First-principles data

Formula	Symmetry	System	Method	Calculated band gap [eV]	experiment
MgAgCl3(010) surface	P2_1/m	13.0 Å thick film	HISS	5.05	-
wurtzite HgTe	P6_3mc	-	AK13	0.00	HgTe (F-43m): band gap = 0.0 eV (300 K)